Formula & Symmetry & System & Method & Result & lab value \\
\hline
AlIn$_2$GaN$_4$ & I$\bar{4}$, no. 82 & - & DFT-r2SCAN & theoretical E$_g$ 1.36 eV & - \\
rock-salt ZnO & Fm-3m & Sc substituting for Zn, 1 in 27 & DFT-r2SCAN & theoretical maximum bandgap in the neighbourhood of the Fermi energy 1.597 eV; theoretical energy gap between occupied and unoccupied states 0.000 eV & undoped ZnO (wurtzite, P63mc): band gap = 3.2 eV \\
Au$_2$Ag & Cmcm, no. 63 & - & r2SCAN+D3(BJ)-ATM & D(E) averaged from about 0.4 eV below to about 0.4 eV above E$_F$ 0.259 states/eV per atom & - \\
La$_3$Cu$_2$Sn$_2$ & Immm, no. 71 & - & DFT-r2SCAN & net magnetization 0.12 μB per atom & - \\